{"compound": "orthorhombic Ca₃Mg₂In₃", "space_group": "Immm", "system": "(010) facet, 7.4 Å film", "method": "DFT-HSE06", "calculated energy band gap [eV]": 0.0}
{"compound": "tetragonal Hf₃Zn₂", "space_group": "P4/mmm", "system": "(110) facet, 9.1 Å film", "method": "DFT-PBEsol", "surface energy [J/m^2]": 1.9}
{"compound": "Cu2Ga2STe3", "space_group": "C2", "system": "Hg substituting for Cu, 1 in 8", "method": "DFT-PBEsol", "calculated maximum bandgap in the neighbourhood of the Fermi energy [eV]": 0.209, "calculated HOMO-LUMO gap [eV]": 0.000}
{"compound": "monoclinic Cs₂Al₂P₂S", "space_group": "C2/m", "method": "DFT-PBEsol", "mean atomic volume [Å3/atom]": 27}